- S substituting for Si at the coincidence interface of Si-terminated NiSi2(111) with Si-terminated 3C-SiC(111), one solute atom per 1.13 nm², matched at 9:13 surface cells, rotated by 13.9°, SiC strained by 2.9% and 2.9%: r²SCAN (remark: not checked against measurements; an idealized interface, with no sites tried inside the SiC; the conductor would break within itself first; includes a transfer of charge that parted faces wouldn't have) surface segregation energy from a substitutional site in bulk NiSi2 to the SiC fracture surface (negative if favorable) -3.06 eV